DFT results

Formula; Space group; System; Theory; Cell volume per atom [Å³ per atom]
Hf2InN5Sc2; R-3m; +2% [11-20] uniaxial strain; LAK; 13.5